Computed values

Compound, Space group, System, Functional, Remark, Result
NiF2(110), -, "reaction Ni* + 2 F* → Ni vacancy + NiF2(g) at a top Ni atom (originally bonded to 5 F), 1.20 nm² cell", RPBE//r2SCAN+rVV10, not checked against measurements, E_des of the etch product 2.69 eV
rutile SnO2, P42/mnm, "Si on Sn's site, charge +1, spin 1/2, about C2v symmetry, nucleus: Si with 5 O at 1.74 to 1.82 Å, part of the defect, 2.13 Å from the atom with the most spin", PBEsol on HSE06 geometries, the isotropic part lacks core polarization, ²⁹Si isotropic hf coupling (Axx + Ayy + Azz)/3 12.5 MHz; axial spin-dipolar term b of the ²⁹Si A-tensor (A∥ = a_iso + 2b) -0.07 MHz
the gas-phase dissociation AlCl3(OH2) → AlCl2(OH2) + Cl, -, -, CCSD(T)//ωB97X-D3(BJ), not checked against measurements, bond dissociation energy (BDE) at 0 K 5.26 eV
layered hexagonal (held flat) Al0.75Sc0.25N with Mg on 12.5% of the cation sites and compensating vacancies on 4.17% of the N sites, -, "stress-free, one quasi-random Al30Sc12Mg6N46 cell", r2SCAN+rVV10, -, V/N_cation 21.81 Å3; c/a 1.245